Computed values

- Rb2CeBr6 (P21/c): r2SCAN+rVV10 shifted to the HSE06 gap theoretical onset above band gap 0.21 eV, onset of direct absorption at 10 per μm 2.99 eV, direct absorption at 589 nm 0.00 per μm, efficiency of an ideal solar cell 0.5 μm thick by direct absorption 5.4 %
- orthorhombic Ba-Sr-Ca compound Ba4Sr2Ca5 (Pbam, no. 55): r2SCAN nearest neighbours (Sr–Ca) 3.92 Å, nearest neighbours (Ba–Ca) 4.12 Å, nearest neighbours (Ba–Sr) 4.14 Å, nearest neighbours (Ca–Ca) 4.21 Å
- orthorhombic CoZnSb (cobalt zinc antimonide) (Pnma, no. 62): r2SCAN states at the Fermi level 0.60 per eV per atom
- trigonal Ti-Rh-Zn compound Ti3Rh2Zn (P-3m1, no. 164): r2SCAN states at the Fermi level per eV per atom of its element (Ti 3d) 0.99, states at the Fermi level per eV per atom of its element (Rh 4d) 0.42, states at the Fermi level per eV per atom of its element (Zn 3d) 0.014